Calculated properties

Task: estimate the SCAN+rVV10 result for CuAl2-type Ta$_{2}$Ni.
Answer: formation energy -0.25 eV per atom

Task: estimate the MACE-MPA-0 (machine-learned potential) result for hexagonal Gd$_{2}$O$_{3}$ [P$\bar{3}$m1].
Answer: formation energy -3.59 eV per atom
Measurements on Gd2O3 (Ia-3) find a formation enthalpy of -1820 kJ/mol.